Calculated properties

r²SCAN on HSE06 geometries run on monoclinic HfO2 (P21/c), N on O's site next to a vacancy of O, charge 0, spin 1/2, on the O site with 4 Hf at a mean 2.20 Å and the O site with 3 Hf at a mean 2.08 Å, about C1 symmetry, nucleus: Hf with 5 O at 2.07 to 2.17 Å and 1 N at 2.12 Å, 4.1 Å from the atom with the most spin (remark: hardly checked against measurements for such a metal; the orbital term is left out, and may be large; the isotropic part lacks core polarization) finished: isotropic hyperfine coupling constant of ¹⁷⁷Hf = 66.5 MHz, axial part (A∥ − A_iso)/2 of the ¹⁷⁷Hf hyperfine tensor = 5.99 MHz
transition-state theory on HSE06-D3(BJ)//r²SCAN+rVV10 run on methylated amorphous SiO₂ with 2.8 Si-CH₃/nm² and 1.4 OH/nm² (model of SiOCH), reaction Si(nBu)(OH)3 → C4H11O3Si* + H* (by O-H scission, opening one of the surface's Si-O bonds; Si(nBu)(OH)3 = butyltrihydroxysilane), 1.45 nm² supercell, gas pressure 10 Pa (remark: r2SCAN+rVV10 missed its lab check on sticking probabilities; one patch of a glass that a learned potential made; the product can fall back, so it assumes a further step that takes 1 s; the slab may have a lower form) finished: log10(net TOF / s⁻¹) at 150 °C, without competing reactions = 1.1, log10(net TOF / s⁻¹) at 250 °C, without competing reactions = -1.1, log10(net TOF / s⁻¹) at 350 °C, without competing reactions = -3.4, log10(net TOF / s⁻¹) at 450 °C, without competing reactions = -5.0